Computed values

## rubidium lutetium oxide RbLuO2 (P63/mmc), (0001) facet
r2SCAN+rVV10 results
ionisation potential from a semi-local functional: 1.28 eV
semilocal EA: -2.72 eV

## magnesium manganese vanadium oxide Mg6MnVO8 (Fm-3m)
r2SCAN+U results
ρ_calc: 4.07 g/cc
formation energy with respect to competing phases: 42 meV per atom

## Zn2Cu6Os6Ru3NiH2 (P3m1)
r2SCAN meta-GGA results
ρ_calc: 13.98 g/cc
formation energy with respect to competing phases: 67 meV per atom
cohesion energy: 5.14 eV atom⁻¹
density of states at the Fermi level: 0.44 per eV per atom

## niobium vanadium oxide Nb5V7O30 (Pm)
r2SCAN meta-GGA results
ε_elec from r2SCAN: 5.20